{"formula": "In₄AlP₄As", "sg": "R3m", "case": "under biaxial strain of -2% in the (11-20) plane", "xc": "mBEEF", "theoretical smallest direct gap [eV]": 1.101}
{"formula": "BaHfN₂O₈", "sg": "P-3", "xc": "GGA-PBEsol", "theoretical smallest direct gap [eV]": 4.095}
{"formula": "MgHg3Te4", "sg": "P-4m2", "xc": "HSE", "theoretical smallest direct gap [eV]": 0.649, "hole mass (harmonic mean over directions) [m_e]": 0.133}
{"formula": "AuCuO", "sg": "P2₁/m", "case": "under biaxial strain of -0.5% in the (100) plane", "xc": "HSEsol", "theoretical smallest direct gap [eV]": 1.433}
{"formula": "Mg2C", "sg": "Fm-3m", "case": "-2.25% biaxial strain in the (001) plane, other dimensions held", "xc": "HSE", "theoretical smallest direct gap [eV]": 2.659, "hole mass (harmonic mean over directions) [m_e]": 0.643, "energy relative to the unstrained cell [meV/atom]": 13.33, "mean in-plane stress, positive in tension [GPa]": -7.522}
{"formula": "MgCdZnSe₃", "sg": "P6₃mc", "case": "at 6 GPa", "xc": "HSE", "theoretical smallest direct gap [eV]": 2.353, "hole mass (harmonic mean over directions) [m_e]": 0.512}
{"formula": "monoclinic WO₃", "sg": "P2₁/c", "case": "under biaxial strain of +0.5% in the (010) plane", "xc": "rev-vdW-DF2", "theoretical smallest direct gap [eV]": 1.389, "experiment": "unstrained WO3 (P21/c): smallest direct gap 3.5 eV (direct optical gap, photoelectrochemical)"}
{"formula": "YGaO₃", "sg": "Imma", "xc": "HSE03", "theoretical smallest direct gap [eV]": 5.440}
{"formula": "In2ZrBr2I4", "sg": "C2/m", "xc": "r2SCAN0", "theoretical smallest direct gap [eV]": 3.447}
{"formula": "KAuS₂", "sg": "Cmcm", "xc": "DD-r2SCANH", "theoretical smallest direct gap [eV]": 2.936}
{"formula": "HfZrMo₄O₁₆", "sg": "C2", "xc": "HSE", "theoretical smallest direct gap [eV]": 4.415, "median energy of the optical transitions [eV]": 8.309}
{"formula": "Hf₂TiS₆", "sg": "C2/m", "xc": "DFT-LDA", "theoretical smallest direct gap [eV]": 0.384}
{"formula": "HfTi2SiO8", "sg": "Pmmn", "case": "on the lattice of HfSn2SiO8", "xc": "HSE", "theoretical smallest direct gap [eV]": 3.106, "median energy of the optical transitions [eV]": 7.860}
{"formula": "La₂Zr₂O₇", "sg": "Fd-3m", "case": "under biaxial strain of -1% in the (001) plane", "xc": "HISS", "theoretical smallest direct gap [eV]": 6.439}
{"formula": "C₂₂H₁₀Cl₄N₂", "sg": "P-1", "case": "at 4 GPa", "xc": "optB86b-vdW", "theoretical smallest direct gap [eV]": 1.322}
{"formula": "Pb₄Ga₄GeS₁₂", "sg": "P-42₁c", "xc": "GW (G₀W₀@PBE)", "theoretical smallest direct gap [eV]": 3.079, "experiment": "band gap 2.35 eV (tetragonal, approximate)"}